crystal	space group	functional	shear sound speed (polycrystalline) [km/s]	Debye temperature from elastic constants [K]
ordered LiGaTe0.5Se1.5	Fmm2, #42	PBEsol	1.859	213.9
ordered RbK0.5Na0.5S3	Cm, #8	PBEsol	1.869	208.8
Be2Zn3SeSTe3	Pm, #6	PET-MAD-S 1.6 (machine-learned potential)	2.400	279.1
NaLi2Ga3S3Se3	P31m, #157	MACE-MPA-0 (machine-learned potential)	2.204	275.0
K8TiPbO8	P1, #1	MACE-MPA-0 (machine-learned potential)	2.138	259.2
YInSc3AlN6	Cm, #8	PET-OMat-S (machine-learned potential)	4.490	648.3
ordered K2Se1.5S1.5	P1, #1	PET-MAD-S 1.6 (machine-learned potential)	1.786	191.3
K2BiSbO6	R3, #146	MACE-MPA-0 (machine-learned potential)	2.370	307.5